First-principles data

With HSE, we obtain for the (110) surface plane of Ga1 Pd1 Y2 [No. 123] (slab thickness = 4.9 Å) (remark: doubtful) a D(E) averaged from about 0.2 eV below to about 0.2 eV above E_F of 0.923 states/eV per atom. Calculations on the (11-20) surface plane of Ba1 Rh2 Sb1 [No. 166] (slab thickness = 4.5 Å) with r2SCAN+rVV10+SOC yield a D(E) averaged from about 0.2 eV below to about 0.2 eV above E_F of 0.858 states/eV per atom. With vdW-DF3-opt2, we obtain for the (110) surface plane of Ca1 Pd5 Sc4 [No. 123] (slab thickness = 9.4 Å) a D(E) averaged from about 0.2 eV below to about 0.2 eV above E_F of 0.644 states/eV per atom. With GGA-PBEsol, we obtain for the (11-20) surface of Pt2NiAgAl6 [P3m1] (8.4 Å film) a D(E) averaged from about 0.2 eV below to about 0.2 eV above E_F of 0.338 states/eV per atom. With r²SCAN, we obtain for Cu2 Mo1 Pt3 [No. 123] a D(E) averaged from about 0.2 eV below to about 0.2 eV above E_F of 0.580 states/eV per atom. With BLYP, we obtain for the (001) surface plane of Co1 F4 Rb2 [No. 139] (slab thickness = 6.8 Å) a D(E) averaged from about 0.2 eV below to about 0.2 eV above E_F of 0.797 states/eV per atom, a DOS spin polarization near E_F of -100 % and a maximum local spin moment of 2.636 Bohr magnetons. Calculations on the (100) surface plane of Ba1 Co1 Mn1 P2 [No. 119] (slab thickness = 3.8 Å) with GGA-PBEsol yield a D(E) averaged from about 0.2 eV below to about 0.2 eV above E_F of 0.768 states/eV per atom, a DOS spin polarization near E_F of -54.62 % and a maximum local spin moment of 3.056 Bohr magnetons. With GGA-PBEsol, we obtain for the (110) surface plane of ordered Hf0.5Ti0.5Si2 [No. 22] (slab thickness = 8.4 Å) a D(E) averaged from about 0.2 eV below to about 0.2 eV above E_F of 0.611 states/eV per atom. Calculations on the (110) surface of MoMnIrSi [F-43m] (6.3 Å film) with r²SCAN (remark: doubtful) yield a D(E) averaged from about 0.2 eV below to about 0.2 eV above E_F of 0.666 states/eV per atom, a DOS spin polarization near E_F of 11.28 % and a maximum local spin moment of 3.747 Bohr magnetons. Calculations on As1 C1 Nb1 Ti1 [No. 187] with r²SCAN yield a D(E) averaged from about 0.2 eV below to about 0.2 eV above E_F of 0.282 states/eV per atom. With HISS, we obtain for a (10-10)-oriented film of Al1 C1 Cr1 Ta1 (approximately 8 Å thick, indexed in the ordered unit cell, with Si on the outermost Al sites) a D(E) averaged from about 0.2 eV below to about 0.2 eV above E_F of 0.231 states/eV per atom, a DOS spin polarization near E_F of -3.62 % and a maximum local spin moment of 2.965 Bohr magnetons. Calculations on Al1 C2 Ta2 Zr3 [No. 156] with r²SCAN yield a D(E) averaged from about 0.2 eV below to about 0.2 eV above E_F of 0.613 states/eV per atom.